Calculations on cubic MgLu2S4 [Fd-3m, #227] (+1.2% biaxial strain in the (001) plane) with PET-OMat-S (machine-learned potential) yield an energy relative to the unstrained structure of 1.602 meV/atom and a half-trace of the in-plane stress tensor (compression negative) of 0.838 GPa. Calculations on tetragonal InGa3Al2N6 [P-4m2, #115] (-2.25% biaxial strain in the (110) plane) with GGA-PBE yield an energy relative to the unstrained structure of 9.533 meV/atom and a half-trace of the in-plane stress tensor (compression negative) of -5.820 GPa. With Stillinger-Weber (force field), we obtain for cubic cadmium telluride (-3% biaxial strain in the (001) plane) an energy relative to the unstrained structure of 12.65 meV/atom and a half-trace of the in-plane stress tensor (compression negative) of -2.039 GPa. Calculations on Ge3As4 [I-43d] (-0.8% biaxial strain in the (001) plane) with GGA-PBEsol yield an energy relative to the unstrained structure of -0.191 meV/atom and a half-trace of the in-plane stress tensor (compression negative) of 0.202 GPa. With GGA-PBEsol, we obtain for β-quartz silica (+1.5% uniaxial strain along [1-100]) an energy relative to the unstrained structure of 1.114 meV/atom and a tension-positive uniaxial stress of 1.812 GPa. With GFN1-xTB (tight binding), we obtain for tetragonal Al3PAs2 [I-4m2, #119] (+2.25% uniaxial strain along [100], other dimensions held) an energy relative to the unstrained structure of 3.842 meV/atom and a tension-positive uniaxial stress of 2.465 GPa. With PET-MAD-S 1.6+D3(BJ) (machine-learned potential), we obtain for tetragonal ZnSe (zinc selenide) [P4/nmm, #129] (+3% biaxial strain in the (001) plane, other dimensions held) an energy relative to the unstrained structure of 10.64 meV/atom and a half-trace of the in-plane stress tensor (compression negative) of 2.389 GPa. Calculations on rhombohedral ordered Ge0.75Si0.25 [R-3m, #166] (+1% biaxial strain in the (0001) plane) with SevenNet-0 (machine-learned potential) yield an energy relative to the unstrained structure of 1.226 meV/atom and a half-trace of the in-plane stress tensor (compression negative) of 0.843 GPa.